Q: What does RPBE give for intergranular diffusion of boron along the Σ5(310)[001] symmetrical tilt boundary of bcc molybdenum (remark: the same calculation in r2SCAN missed its lab check)?
A: The energy of the substitutional B above the most stable state of B there is 2.05 eV and the energy of the interstitial B above the most stable state of B there is 0.00 eV.